MACE-MPA-0 (machine-learned potential) gives Sc2Mn3RuSi4 in C222, No. 21 a heat of formation of -0.7 eV atom⁻¹. DFT-r2SCAN predicts that CaPtLi2 in P4/mmm, No. 123 (remark: without LO-TO splitting) has a highest phonon wavenumber at q = 0 (without LO–TO splitting) of 400 cm-1. DFT-HSE06 gives YRh2GeAs in I4mm a mean atomic volume of 17 Å^3/atom. DFT-r2SCAN predicts that YRu2GeSi in I4mm, No. 107 (+2% isotropic strain within the (001) plane) has a mean atomic volume of 17 Å^3/atom. DFT-HSE06 gives Ba6S5Te in C2/m, No. 12 a mean atomic volume of 35 Å^3/atom. DFT-PBEsol predicts that KCrO2 in Cmcm, No. 63 has a heat of formation of -1.8 eV atom⁻¹. DFT-HSE06 predicts that MgHgTe2 in P-4m2, No. 115 (-0.5% isotropic strain within the (001) plane) has a mean atomic volume of 34 Å^3/atom. TASK gives Tl2Li3I5 in C2/m, No. 12 a conduction-band effective mass of 0.67 mₑ. PET-OMAD-S (machine-learned potential) gives MgCd3HgSeTe4 in Cm, No. 8 a heat of formation of -0.4 eV atom⁻¹. rVV10 gives GeTe in P3m1, No. 156 a D_calc of 5.167 g/cm3, an avg. NN distance r_NN of 2.818 Å, a lattice constant a of 4.060 Å, a c-axis length of 4.509 Å and an average Te-site bond length (3 nearest neighbors) of 2.818 Å. When GeTe (R3m) is measured, the density is 6.14 g/cm³. DFT-PBEsol predicts that BaZnOPo in P63mc, No. 186 has a conduction-band effective mass of 0.10 mₑ. DFT-PBEsol gives HfPdAgAl in F-43m, No. 216 an electronic density of states near the Fermi level (within about 0.2 eV) of 0.395 states/eV per atom, a mean Fermi velocity ⟨v_F⟩ of 5.224 10⁵ m/s, an arithmetic mean of the Voigt and Reuss shear moduli of 28.54 GPa, a Young's modulus (Voigt–Reuss–Hill average) of 80.65 GPa, an elastic tensor component C11 of 167.5 GPa and an elastic tensor component C12 of 148.0 GPa. DFT-r2SCAN predicts that InAs in Pa-3, No. 205 has a lowest optical phonon frequency at Γ (imaginary shown as negative) of 48.94 cm-1. r2SCAN+D3(BJ) gives titanite-type CaAlTaO5 a mean clamped-ion dielectric constant of 3.664 and a long-wavelength index of refraction (isotropic average) of 1.914. DFT-PBEsol predicts that PbSn5S6 in C2/m, No. 12 has a heat of formation of -0.5 eV atom⁻¹. DFT-r2SCAN gives CsZnInBr2Cl4 in C2, No. 5 a lowest optical phonon frequency at Γ (imaginary shown as negative) of 35.25 cm-1, a mean clamped-ion dielectric constant of 2.803 and a long-wavelength index of refraction (isotropic average) of 1.674. DFT-r2SCAN predicts that ZrSiNbN3 in P3m1, No. 156 has a D_calc of 6.975 g/cm3, an avg. NN distance r_NN of 2.067 Å, a lattice constant a of 2.897 Å, a c-axis length of 8.329 Å and an average Si-site bond length (6 nearest neighbors) of 1.949 Å. DFT-r2SCAN predicts that AgZn2AlSe3S in Cm, No. 8 has a conduction-band effective mass of 0.16 mₑ. DFT-r2SCAN gives ScW2B4 in Immm, No. 71 a total EPC strength λ of 0.369 and an electron mean free path at room temperature of 11.55 nm. DFT-r2SCAN gives SrCaAgAs in F-43m, No. 216 a D_calc of 4.942 g/cm3, an avg. NN distance r_NN of 3.236 Å, a lattice constant a of 7.473 Å and an average As-site bond length (8 nearest neighbors) of 3.236 Å. r2SCAN+rVV10 predicts that SeO2 in P212121, No. 19 has a lattice constant a of 4.284 Å, a lattice parameter b of 4.992 Å, a c-axis length of 8.026 Å, a D_calc of 4.294 g/cm3, an avg. NN distance r_NN of 1.679 Å and a Se–neighbour distance averaged over the 3 closest atoms of 1.759 Å. Experiment gives SeO2 (downeyite, P42/mbc) a density of 4.161 g/cm³ (X-ray). PET-OMat-S (machine-learned potential) predicts that V2Co in I4/mcm has an arithmetic mean of the Voigt and Reuss shear moduli of 65.95 GPa, a Young's modulus (Voigt–Reuss–Hill average) of 178.5 GPa, an elastic tensor component C11 of 275.6 GPa, an elastic tensor component C12 of 182.8 GPa, an elastic tensor component C13 of 136.3 GPa and an elastic tensor component C33 of 368.5 GPa. DFT-r2SCAN predicts that Ba4SnSiTe8 in Pm, No. 6 has a lowest optical phonon frequency at Γ (imaginary shown as negative) of -26.06 cm-1. TASK gives Cu2SiTe3 in Cmc21, No. 36 a direction-averaged hole mass m_h (harmonic mean) of 0.273 mₑ.